DFT results

scandium at the Σ7 (321)[$\bar{1}$11] symmetric tilt grain boundary in body-centered cubic molybdenum, areal solute density 1/0.93 nm⁻² by PBEsol (remark: the same calculation in r2SCAN missed its lab check) -> E$_{seg}$ at the most favorable segregation site, relative to a substitutional site in bulk Mo (negative if bound) -0.69 eV